Rb2LiUBr6 in No. 225 by r2SCAN+U → volume per atom 35.1 Å3/atom
GdAg6O8Cl in No. 225 by r2SCAN → imaginary part of the interband dielectric function at 3 eV 6.1, imaginary part of the interband dielectric function at 5 eV 2.0
SmCo2Si2 in No. 139 by r2SCAN → EFG Vzz (Co) -4.25 ×10²¹ V/m², EFG asymmetry (Co) 0.00, abs(CQ) for Co 43.1 MHz, highest nuclear quadrupole resonance frequency of cobalt 9.24 MHz, EFG Vzz (Si) 2.60 ×10²¹ V/m², EFG asymmetry (Si) 0.00
cubic BaFeO3 by r2SCAN+U → unscreened intraband plasma energy 3.13 eV, lowest-energy plasmon 3.89 eV, width of the transparency window above the plasmon 0.00 eV, solar absorptance at zero transmittance 64 %, visible light transmittance of a 10 nm film 59 %, interband ε2 averaged over 800–2500 nm 7.1
BaRu2O6 in No. 162 by GW (G₀W₀@r2SCAN) → theoretical VBM–CBM gap 1.30 eV
K3MnBrF6 in No. 127 by r2SCAN+U → mean Bader charge on potassium atoms 0.89 e, mean Bader charge on manganese atoms 2.26 e, mean Bader charge on bromine atoms -0.78 e, mean Bader charge on fluorine atoms -0.69 e
HfNbMn4 in No. 164 by r2SCAN → hafnium 5d density of states at the Fermi energy per eV per hafnium atom 0.56, niobium 4d density of states at the Fermi energy per eV per niobium atom 1.03, manganese 3d density of states at the Fermi energy per eV per manganese atom 0.44
EuPdPtAl2 in No. 129 by r2SCAN → magnitude of ms(Eu) with SOC 6.75 μB